| crystal | system | method | remark | result |
|---|---|---|---|---|
| amorphous GaZnO_x (Ga/Zn = 1/1) | O atom (bonded to 1 Ga and 2 Zn; 3.28 Å from the defect) at an O vacancy holding one H (charge +1; as H on metal; the missing O was bonded to 1 Ga and 3 Zn; nearest metals Zn at 1.9 Å, Zn at 1.9 Å, Ga at 2.0 Å, Zn at 2.4 Å and Zn at 3.7 Å) | DFT-r2SCAN | such values missed their lab check; a learned potential made the glass | quadrupole coupling C_Q of ¹⁷O 2.61 MHz; field-gradient asymmetry η 0.79 |
| amorphous GaZnO_x (Ga/Zn = 1/5) | O atom (bonded to 4 Zn at 1.97 to 2.09 Å), pristine structure from quench run 3 | r2SCAN with semicore states | such values missed their lab check; a learned potential made the glass | quadrupole coupling C_Q of ¹⁷O 2.35 MHz |
| low-density non-crystalline InGaZnO4 (mass density 5.24 g/cm³) | O atom (bonded to 1 In, 2 Ga and 1 Zn; to 1 In, 1 Ga and 2 Zn without the defect; 2.65 Å from the defect) at an O vacancy holding one H (charge -1; as H on metal; the missing O was bonded to 2 In and 1 Zn; nearest metals In at 1.5 Å, In at 1.8 Å, Zn at 2.1 Å, Ga at 3.3 Å and Zn at 3.5 Å) | HSE06 on r2SCAN geometries | such values missed their lab check; a learned potential made the glass; it may ionize in a larger cell; metals trap two of the electrons, and in HSE06 such forms are almost never as stable as charge +1 | quadrupole coupling C_Q of ¹⁷O -2.79 MHz |
| amorphous indium gallium zinc oxide with an atomic ratio of In:Ga:Zn = 1:3:2 | O atom (bonded to 1 Ga and 3 Zn; 3.02 Å from the defect) at an O vacancy holding one H (charge -1; as H on metal; the missing O was bonded to 2 Ga and 2 Zn; nearest metals Ga at 1.8 Å, Zn at 2.2 Å, Ga at 2.4 Å, Zn at 3.3 Å and Ga at 3.6 Å) | LAK on r2SCAN geometries | such values missed their lab check; a learned potential made the glass; metals trap two of the electrons, and in HSE06 such forms are almost never as stable as charge +1 | quadrupole coupling C_Q of ¹⁷O 2.43 MHz |
| amorphous indium gallium zinc oxide with an atomic ratio of In:Ga:Zn = 2:3:1 | O atom (neighbours In at 2.04 Å (which has 5 O), In at 2.10 Å (6 O), In at 2.34 Å (4 O); 1.99 Å from the defect) at an O vacancy holding one H (charge -1; as H on metal; the missing O was bonded to 3 In and 1 Ga; nearest metals Ga at 2.0 Å, In at 2.3 Å, In at 2.3 Å, In at 2.4 Å and Ga at 2.8 Å) | HSE06 on r2SCAN geometries | such values missed their lab check; a learned potential made the glass; it may ionize in a larger cell; metals trap two of the electrons, and in HSE06 such forms are almost never as stable as charge +1; includes a lasting rearrangement of the glass | quadrupole coupling C_Q of ¹⁷O -4.72 MHz; field-gradient asymmetry η 0.43 |
| amorphous indium gallium zinc oxide with an atomic ratio of In:Ga:Zn = 1:4:1 | O atom (bonded to 1 In and 2 Ga at 1.82 to 2.10 Å), pristine structure from quench run 7 | LAK on r2SCAN geometries | such values missed their lab check; a learned potential made the glass | quadrupole coupling C_Q of ¹⁷O 4.26 MHz |
| amorphous InGaO_x (In/Ga = 1/5) | O atom (bonded to 3 Ga; 3.28 Å from the defect) at interstitial H (charge -1; as H on metal; nearest metals Ga at 1.5 Å, Ga at 2.7 Å, Ga at 2.8 Å, Ga at 2.9 Å and Ga at 3.1 Å) | DFT-r2SCAN | such values missed their lab check; a learned potential made the glass; usually not the lowest form at this charge; the sign means little, as η is near 1 | quadrupole coupling C_Q of ¹⁷O -5.10 MHz; field-gradient asymmetry η 0.97 |
| amorphous In-Ga-Zn oxide (In:Ga:Zn = 3:1:1) | O atom (bonded to 1 In and 2 Ga at 1.82 to 2.30 Å), defect-free, quenched sample 6 | LAK on r2SCAN geometries | such values missed their lab check; a learned potential made the glass | quadrupole coupling C_Q of ¹⁷O 4.85 MHz |